Computed values

cubic TiAuNiGa in F-43m, fixed TiPdNiGa cell | r2SCAN meta-GGA | net magnetization: 0.00 μ_B/atom
U2Co3Si in P63/mmc | HSEsol | net magnetization: 0.33 μ_B/atom
hexagonal UPd2Sn3 in P6/mmm | HISS (remark: not the ground state) | net magnetization: 0.45 μ_B/atom
cubic NbMnRuGa in F-43m, biaxial ε_∥ = -4.5%, (001) plane | DFT (PBEsol) | net magnetization: 0.22 μ_B/atom
cubic Sr2NiReO6 in Fm-3m | r2SCAN meta-GGA | net magnetization: 0.30 μ_B/atom
trigonal ordered Hf0.5Zr0.5Fe2 in P-3m1 | optB88-vdW | net magnetization: 1.05 μ_B/atom
TaMn2Ga in P4/mmm, +2.4% biaxial strain in the (001) plane | DFT (PBEsol) | net magnetization: 0.49 μ_B/atom
monoclinic LiVBr4 in P2/m, ferromagnetic alignment | HSE06 hybrid DFT | net magnetization: 0.33 μ_B/atom
Co3Ni3Cu in Cm | HSE06 hybrid DFT | net magnetization: 1.25 μ_B/atom
Fe2PbSi in P4/mmm | MS-B86bl | net magnetization: 0.99 μ_B/atom
cubic ordered Zr0.5Ti0.5Co in Fm-3m, biaxial ε_∥ = -0.8%, (111) plane | DFT (PBEsol) | net magnetization: 0.23 μ_B/atom
TiFeO3 in R-3c | DFT-LDA (remark: not the ground state) | net magnetization: 0.76 μ_B/atom
H8Fe3P2O12 in P21/c | PBEsol+SOC | net magnetization: 0.48 μ_B/atom
Co3Fe5 in Pmm2 | HSE06 hybrid DFT | net magnetization: 2.63 μ_B/atom
cubic Rb3FeH6 in Fm-3m | B1WC | net magnetization: 0.10 μ_B/atom
LuCr2AlO6 in R3, on the lattice of ScCr2AlO6 | WC | net magnetization: 0.60 μ_B/atom
trigonal TiMoVO6 in P-31c, fixed TiMoTaO6 cell | TASK | net magnetization: 0.33 μ_B/atom
Rh4CoSi2 in R-3m | r2SCAN meta-GGA | net magnetization: 0.34 μ_B/atom
Bi3RuSc2O9 in P-3m1 | GAM | net magnetization: 0.08 μ_B/atom
LiY2RuO6 in C2/m, at 5 GPa | HLE17 | net magnetization: 0.30 μ_B/atom
tetragonal MgCr2Pd9 in I4/mmm | r2SCAN meta-GGA (remark: not the ground state) | net magnetization: 0.54 μ_B/atom
beta-oxygen (O) | LDA+SOC | net magnetization: 1.00 μ_B/atom
tetragonal Co3Ni4 in I4/mmm, [001] axis strained uniaxially by +1.6% | DFT (PBEsol) | net magnetization: 1.03 μ_B/atom
Rh5Fe in P4/mmm, at 10 GPa | rMS-RPBEl (remark: not the ground state) | net magnetization: 0.43 μ_B/atom